compound; case; functional; remark; result
magnesium and tantalum co-doped o-Hf0.5Zr0.5O2 (Pbcn), dopant contents 3.12% Mg and 6.25% Ta of cation sites; zero stress, one Zr15Hf14Ta2MgO64 special quasirandom structure (SQS); r²SCAN+rVV10; -; "effective number of nearest neighbors of Mg 5.9; mean bond length at Mg sites 2.095 Å; effective number of nearest neighbors of O 2.9; mean bond length at O sites 2.078 Å"
NaCl-type CaO with 4 Mg substituted for Ca per 16 formula units; one special quasirandom structure, stress-free, monoclinic Cm; r²SCAN+rVV10; not checked against measurements; "effective number of neighbours coordinating magnesium 5.7; maximum displacement of magnesium atoms from their ideal sites 0.19 Å; maximum displacement of oxygen atoms from their ideal sites 0.16 Å"